First-principles data

When CdHfO3 (R-3) (+1.6% biaxial strain in the (10-10) plane) is calculated with r²SCAN, the E(ε) − E(0) is 4.403 meV atom⁻¹ and the mean biaxial stress (tension positive) is 3.298 GPa.

When Ti6PtSn (Pm-3) is calculated with r²SCAN, the computed electronic band gap is 0.00 eV.